## monoclinic ZrO2 (P21/c), (010) surface, 10.4 Å film
LDA results
ionisation energy: 3.83 eV

## wurtzite ZnS (P63mc), (10-10) surface, 6.5 Å film
SevenNet-0 (machine-learned potential) results
surface energy: 0.41 J/m²

## BeZnSeTe (P3m1), Li_Be center, site fraction 1/9
PBEsol results
remark: doubtful
total spin moment per cell: 0.442 Bohr magnetons
largest atomic spin magnetic moment: 0.043 Bohr magnetons

## CrSn2(0001) (P6_422), 12.4-Å-thick slab
LDA results
mean density of states in a window of roughly ±0.2 eV centred on EF: 0.911 states/eV per atom
spin polarisation near the Fermi level: 15.93 %
largest atomic spin magnetic moment: 3.186 Bohr magnetons

## ordered Sr0.5Ca0.5 (P4/mmm)
PBE results
mean density of states in a window of roughly ±0.4 eV centred on EF: 1.252 states/eV per atom
intraband plasma energy for polarisation parallel to the basal plane: 2.951 eV
c-axis Drude plasma frequency: 2.853 eV
direction-averaged resistivity scaling figure of merit (ρ0λ): 16.69 10⁻¹⁶ Ω m²
ab-plane ρ × λ: 16.49 10⁻¹⁶ Ω m²
c-axis resistivity–mean free path product: 17.10 10⁻¹⁶ Ω m²

## BiSbTe3, 2D form
PBEsol results
average in-plane Young's modulus of the sheet: 55.02 N/m

## ordered Hg0.5Zn0.5S (P3m1), Se_S center (site 2 of 6), site fraction 1/18
PBE results
a-axis lattice constant: 4.036 Å
lattice parameter c: 20.08 Å
avg. dopant–NN distance (4 neighbors): 2.597 Å
volume change per atom: 0.799 %

## CoNiPt2 (I4/mmm)
PBEsol results
formation energy: -0.09 eV/atom

## RbBr (P4/mmm), Vac_Rb⁰ center, biaxial ε∥ = +1% on (001), 32 atoms/cell
LDA results
mean radial displacement of the defect's first coordination shell (positive outward): 0.101 Å
maximum atomic displacement in the host lattice: 0.203 Å

## In2GaN3 (P3m1), Mg_In center (site 2 of 2), with 25% magnesium
r2SCAN results
remark: doubtful: the moment doesn't fit the electron count, so bands are partly filled on this k-mesh
theoretical energy of the lowest unoccupied state relative to the highest occupied state: 0.000 eV

## ordered AlP0.5As0.5 (R3m), Zn_Al center (next to 3 As and 1 P), site fraction 1/16
LDA results
remark: doubtful: the moment doesn't fit the electron count, so bands are partly filled on this k-mesh
total spin moment per cell: 0.527 Bohr magnetons
largest atomic spin magnetic moment: 0.048 Bohr magnetons

## TaMo5 (P4/mmm)
PBE results
mean density of states in a window of roughly ±0.4 eV centred on EF: 0.565 states/eV per atom

## TiO2(B)
LDA results
remark: doubtful: it includes the strain energy of another functional's geometry
formation energy: -3.42 eV/atom
expt.: TiO2 (tetragonal (γ)): formation enthalpy -944 kJ/mol (298 K)

## Heusler Co2MnSi, Sn_Si center, site fraction 1/8
PBEsol results
mean density of states in a window of roughly ±0.4 eV centred on EF: 0.398 states/eV per atom
total spin moment per cell: 40 Bohr magnetons
largest atomic spin magnetic moment: 2.903 Bohr magnetons

## KCu4S3 (P4/mmm), Se_S center (8-fold site), site fraction 1/12
vdW-DF-cx results
remark: doubtful: it includes the strain energy of another functional's geometry
substitution energy: 0.57 eV

## rock-salt PbTe, Bi_Pb center, site fraction 1/16
r2SCAN results
remark: doubtful: it includes the strain energy of another functional's geometry
substitution energy: 1.16 eV

## Ge2PBr (Pmn2_1), 2D form, number of layers: 1
LDA results
ionisation energy: 5.73 eV

## TlGaSeTe (P-3m1), 2D form, 2-layer stack
PBE+D3(BJ) results
cleavage energy: 0.29 J/m²

## Fe2Co4Ni, (100)-oriented film, thickness ≈ 10 Å, indices referred to the ordered cell, Pt substituted for the outermost Co
PBE results
mean density of states in a window of roughly ±0.2 eV centred on EF: 0.995 states/eV per atom
spin polarisation near the Fermi level: -56.95 %
largest atomic spin magnetic moment: 2.782 Bohr magnetons

## TiMoN2 (P-6), Bi_Mo center (site 1 of 3), site fraction 1/9
PBE results
a-axis lattice constant: 5.128 Å
lattice parameter c: 5.806 Å
avg. dopant–NN distance (6 neighbors): 2.364 Å
volume change per atom: 4.048 %

## c-BAs
HSE06 results
theoretical energy gap: 1.88 eV
expt.: band gap 1.81 eV (cubic)

## W3Se5S, 2D form
PBE results
remark: doubtful
ionisation energy: 4.98 eV

## spinel ZnIn2O4
r2SCAN results
vL (polycrystal): 6.018 km/s
S-wave velocity of the polycrystalline material: 3.099 km/s
Debye temperature (elastic): 442.9 K

## α-quartz SiO2(0001) (P3_121), 10.9-Å-thick slab
MACE-MPA-0 (machine-learned potential) results
surface energy: 2.20 J/m²
expt.: SiO2 (quartz, P3121): mean surface energy 0.78 J/m² (powder)